Simulation summary

Within DFT (PBEsol), Cd₃Mg₂S₅ (I4̄m2, tetragonal) is found to have a lowest Γ-point phonon frequency excluding acoustic modes (imaginary reported as negative) of 43.42 cm-1, a κl,avg (300 K) of 8.427 W m⁻¹ K⁻¹, a κL (⊥ c, 300 K) of 9.594 W m⁻¹ K⁻¹ and an orientation-averaged phonon thermal conductivity at room temperature for isotopically pure material of 8.651 W m⁻¹ K⁻¹.
Within DFT (r2SCAN), ZrB (Cmcm, orthorhombic) (remark: without LO-TO splitting) is found to have a highest-frequency Γ mode without LO–TO splitting of 610 cm-1.
Within DFT (PBEsol), YTeBr (P4/nmm, tetragonal) is found to have a C33 of 129.0 GPa, a C44 of 24.72 GPa, a Poisson's ratio (Hill) of 0.306, a longitudinal sound speed in the polycrystalline material of 4.043 km s⁻¹, a transverse sound velocity vt of the polycrystalline aggregate of 2.136 km s⁻¹ and an elastic-constant Debye temperature TD of 238.2 K.
Within WC, Co2MnSb (Fm-3m) (on the lattice of Co2MnGa) is found to have a net spin moment of 1.33 Bohr magnetons per atom.
MgCdZn₂Se₄ (P3m1, trigonal) was studied in DFT (r2SCAN) (remark: without LO-TO splitting), where its highest-frequency Γ mode without LO–TO splitting equals 310 cm-1.
BaZnO₂ (P3₁21, trigonal) was studied in DFT (PBEsol) (remark: without LO-TO splitting), where its highest-frequency Γ mode without LO–TO splitting equals 616 cm-1.
InAl₃As₄ (Amm2, orthorhombic) was studied in DFT (PBEsol), where its mean atomic volume equals 24.1 Å³ per atom.
KBaTa₂O₆ (Fm3̄m, cubic) was studied in DFT (PBEsol), where its formation energy from the elements equals -2.90 eV/atom.
Li₂HgGeS₂Se₂ (C2, monoclinic) was studied in hybrid DFT (HSE06), where its me* equals 0.20 m_0.
Within hybrid DFT (HSE06), BAl3Sb4 (R3m) (at 1 GPa) (remark: doubtful) is found to have a calculated lowest direct band-gap energy E_dir of 0.232 eV.
Ti3W (Immm) was studied in DFT (r2SCAN), where its resistivity ρ at 300 K equals 61.9 micro-ohm cm.
Within hybrid DFT (HSE06), Rb₂LiYI₆ (Fm3̄m, cubic) (remark: without LO-TO splitting) is found to have a highest-frequency Γ mode without LO–TO splitting of 188 cm-1.
HgMgZnS₃ (Cm, monoclinic) was studied in DFT (LDA), where its me* equals 0.11 m_0.
Within v2-sregTM, Cr₃Ge (Pm3̄n, cubic) (-3% biaxial strain parallel to (111)) is found to have a calculated E_gap of 0.00 eV. In the lab, unstrained Cr3Ge (A15, Pm-3n) shows a band gap of 0 eV (a metal, no gap).
Cs₂NaLiSe₂ (P4̄m2, tetragonal) was studied in DFT (LDA), where its me* equals 0.35 m_0.
Within PBEsol+DMFT, VSi₂ (P6₂22, hexagonal) (in the HfSi₂ lattice) is found to have a maximum long-time d-shell magnetic moment in the paramagnetic phase of 0.395 μ_B, a largest instantaneous d-electron local moment of 1.971 μ_B and a mass enhancement m*/m of 1.382.
Within SCAN, LaPd₄Zn (Cmmm, orthorhombic) (-4.5% (100) biaxial strain, out-of-plane dimension fixed) is found to have an electronic density of states near the Fermi level (within about 0.2 eV) of 0.330 states/eV per atom.
Pb₅S₄Se (C2/m, monoclinic) was studied in AM05 (remark: doubtful: the gap is so narrow that the bands may be inverted), where its me* equals 0.12 m_0.
Ru₂CuAl₃ (Cmmm, orthorhombic) was studied in DFT (r2SCAN), where its density ρ equals 7.315 g/cm³, its mean NN distance equals 2.537 angstrom, its unit-cell edge length a equals 4.129 angstrom, its cell length b equals 12.51 angstrom, its lattice constant c equals 3.047 angstrom and its average Cu-site bond length (14 nearest neighbors) equals 2.745 angstrom.
CsRbPdH₂ (R3m, rhombohedral) was studied in PET-OMat-S (machine-learned potential), where its formation energy from the elements equals -0.26 eV/atom.
Within mBEEF, Hf₂VAu (P4/mmm, tetragonal) (in the Ti₂VAu lattice) is found to have a calculated E_gap of 0.00 eV.
MgV2Rh3 (P4/mmm) was studied in DFT (PBEsol), where its lowest Γ-point phonon frequency excluding acoustic modes (imaginary reported as negative) equals 88.74 cm-1.
Within HISS+SOC, BaSbO₃ (R3̄, rhombohedral) is found to have a lowest Γ-point phonon frequency excluding acoustic modes (imaginary reported as negative) of 13.37 cm-1.
Within MS-PBEl, Mn₂CoSn (F4̄3m, cubic) (+2% (111) biaxial strain, out-of-plane dimension fixed) is found to have a calculated E_gap of 0.00 eV.